First-principles data

r²SCAN predicts that Zr4Ga3Ge (space group Pmm2) has an imaginary dielectric function ε2 (interband only) at 3 eV of 13 and an imaginary dielectric function ε2 (interband only) at 5 eV of 11.
r²SCAN gives Ba2Mg3AgSn4 (space group P-4m2) an imaginary dielectric function ε2 (interband only) at 3 eV of 17 and an imaginary dielectric function ε2 (interband only) at 5 eV of 4.8.
r2SCAN+rVV10 predicts that K2Tl2Te2S (space group C2/m) has an imaginary dielectric function ε2 (interband only) at 3 eV of 5.6 and an imaginary dielectric function ε2 (interband only) at 5 eV of 7.7.
r²SCAN gives Pd2AuSn2 (space group P3m1) an imaginary dielectric function ε2 (interband only) at 3 eV of 11 and an imaginary dielectric function ε2 (interband only) at 5 eV of 6.8.
r2SCAN+rVV10 predicts that Am3Bi (space group P6_3/mmc) has an imaginary dielectric function ε2 (interband only) at 3 eV of 13 and an imaginary dielectric function ε2 (interband only) at 5 eV of 8.0.
r²SCAN predicts that Hf3Ga4 (space group Cmcm) has an imaginary dielectric function ε2 (interband only) at 0.5 eV of 60, an imaginary dielectric function ε2 (interband only) at 0.75 eV of 29, an imaginary dielectric function ε2 (interband only) at 1 eV of 20, an imaginary dielectric function ε2 (interband only) at 1.25 eV of 19, an imaginary dielectric function ε2 (interband only) at 1.5 eV of 18 and an imaginary dielectric function ε2 (interband only) at 2 eV of 21.
r²SCAN predicts that ScNbCo (space group C2/m) has an imaginary dielectric function ε2 (interband only) at 0.5 eV of 75, an imaginary dielectric function ε2 (interband only) at 0.75 eV of 49, an imaginary dielectric function ε2 (interband only) at 1 eV of 37, an imaginary dielectric function ε2 (interband only) at 1.25 eV of 31, an imaginary dielectric function ε2 (interband only) at 1.5 eV of 27 and an imaginary dielectric function ε2 (interband only) at 2 eV of 25.
r²SCAN predicts that LaPd2Si (space group Pnma) has an imaginary dielectric function ε2 (interband only) at 0.5 eV of 34, an imaginary dielectric function ε2 (interband only) at 0.75 eV of 28, an imaginary dielectric function ε2 (interband only) at 1 eV of 33, an imaginary dielectric function ε2 (interband only) at 1.25 eV of 27, an imaginary dielectric function ε2 (interband only) at 1.5 eV of 28 and an imaginary dielectric function ε2 (interband only) at 2 eV of 19.
r²SCAN gives Mg6IrIn2 (space group P-62m) an imaginary dielectric function ε2 (interband only) at 3 eV of 14 and an imaginary dielectric function ε2 (interband only) at 5 eV of 2.7.
r²SCAN predicts that Y4PdPt5 (space group C2/m) has an imaginary dielectric function ε2 (interband only) at 3 eV of 15 and an imaginary dielectric function ε2 (interband only) at 5 eV of 6.9.
r²SCAN gives Y2Ir4Ga3Al (space group P-4m2) an imaginary dielectric function ε2 (interband only) at 3 eV of 15 and an imaginary dielectric function ε2 (interband only) at 5 eV of 6.6.
r²SCAN gives La2Rh4PtSb3 (space group P-4m2) an imaginary dielectric function ε2 (interband only) at 0.5 eV of 67, an imaginary dielectric function ε2 (interband only) at 0.75 eV of 45, an imaginary dielectric function ε2 (interband only) at 1 eV of 31, an imaginary dielectric function ε2 (interband only) at 1.25 eV of 27, an imaginary dielectric function ε2 (interband only) at 1.5 eV of 21 and an imaginary dielectric function ε2 (interband only) at 2 eV of 15.
r²SCAN predicts that Y3Rh4Ge4 (space group Immm) has an imaginary dielectric function ε2 (interband only) at 3 eV of 9.1 and an imaginary dielectric function ε2 (interband only) at 5 eV of 7.7.
r²SCAN predicts that IrInSn2 (space group Cmcm) has an imaginary dielectric function ε2 (interband only) at 0.5 eV of 20, an imaginary dielectric function ε2 (interband only) at 0.75 eV of 22, an imaginary dielectric function ε2 (interband only) at 1 eV of 29, an imaginary dielectric function ε2 (interband only) at 1.25 eV of 34, an imaginary dielectric function ε2 (interband only) at 1.5 eV of 29 and an imaginary dielectric function ε2 (interband only) at 2 eV of 32.
r²SCAN gives Sc6Ag5 (space group Immm) an imaginary dielectric function ε2 (interband only) at 3 eV of 8.6 and an imaginary dielectric function ε2 (interband only) at 5 eV of 5.7.
r²SCAN predicts that CaRuAsF (space group P4/nmm) has an imaginary dielectric function ε2 (interband only) at 3 eV of 8.5 and an imaginary dielectric function ε2 (interband only) at 5 eV of 4.2.
r2SCAN+rVV10 gives BaPdBi3 (space group Pmn2_1) an imaginary dielectric function ε2 (interband only) at 3 eV of 11 and an imaginary dielectric function ε2 (interband only) at 5 eV of 6.5.
r²SCAN gives niobium diantimonide (NbSb2) (space group I4/mcm) an imaginary dielectric function ε2 (interband only) at 0.5 eV of 54, an imaginary dielectric function ε2 (interband only) at 0.75 eV of 24, an imaginary dielectric function ε2 (interband only) at 1 eV of 13, an imaginary dielectric function ε2 (interband only) at 1.25 eV of 11, an imaginary dielectric function ε2 (interband only) at 1.5 eV of 15 and an imaginary dielectric function ε2 (interband only) at 2 eV of 22.
r²SCAN gives Ca2Pt2Ga (space group Immm) an imaginary dielectric function ε2 (interband only) at 0.5 eV of 71, an imaginary dielectric function ε2 (interband only) at 0.75 eV of 42, an imaginary dielectric function ε2 (interband only) at 1 eV of 18, an imaginary dielectric function ε2 (interband only) at 1.25 eV of 13, an imaginary dielectric function ε2 (interband only) at 1.5 eV of 10 and an imaginary dielectric function ε2 (interband only) at 2 eV of 7.5.
r²SCAN gives TiPd2Pt (space group Cmcm) an imaginary dielectric function ε2 (interband only) at 3 eV of 27 and an imaginary dielectric function ε2 (interband only) at 5 eV of 6.9.
r²SCAN predicts that Mg2Pd5Sn (space group Pbam) has an imaginary dielectric function ε2 (interband only) at 3 eV of 8.8 and an imaginary dielectric function ε2 (interband only) at 5 eV of 6.0.
r2SCAN+rVV10 gives Th3Bi2N2 (space group C2/m) an imaginary dielectric function ε2 (interband only) at 0.5 eV of 6.8, an imaginary dielectric function ε2 (interband only) at 0.75 eV of 10, an imaginary dielectric function ε2 (interband only) at 1 eV of 5.8, an imaginary dielectric function ε2 (interband only) at 1.25 eV of 8.3, an imaginary dielectric function ε2 (interband only) at 1.5 eV of 8.2 and an imaginary dielectric function ε2 (interband only) at 2 eV of 11.
r²SCAN gives cobalt disilicide (CoSi2) (space group Cmce) an imaginary dielectric function ε2 (interband only) at 3 eV of 12 and an imaginary dielectric function ε2 (interband only) at 5 eV of 16.
r²SCAN predicts that Ca5Au2Ge2 (space group Cmce) has an imaginary dielectric function ε2 (interband only) at 3 eV of 8.6 and an imaginary dielectric function ε2 (interband only) at 5 eV of 5.8.